Computed values

Compound  Symmetry  Method  Remark  Heat of formation [eV atom⁻¹]
Sc2FeRuIn2  Amm2  SOGGA  -  -0.28
Cs2Na2Mg4As3P  I4mm  PBEsol  -  -0.62
NbWSiC₃  P3m1  BEEF-vdW  -  0.22
TaHf2AlB8  P6/mmm  MS2  doubtful: it includes the strain energy of another functional's geometry  -0.65
MoRuNi₂  I-4m2  HSE06  -  0.06
Sn₂Sb₂Te₄Se  Cm  r²SCAN  -  -0.17
ReSTe  F-43m  WC  -  -0.41
Sc2Au2ZnCu  I4/mmm  r²SCAN  -  -0.61
Mg₂Mn₅Se₂Te₅  R3m  r²SCAN  not the ground state  -0.79
InGaAlAs₃  Cm  PBEsol  -  -0.31
Sc₂InAlN₄  Pm  SevenNet-l3i5 (machine-learned potential)  -  -1.14
NbCo  P2/m  PET-OMat-S (machine-learned potential)  -  -0.05
Sn3Si5  R3m  HSE06  -  0.16
Ba₂IrH₅  I4mm  MS1  -  -0.60
VCr₂  Fd-3m  HSE06  -  0.78
RbK₃Se₂  P-4m2  optPBE-vdW  -  -1.17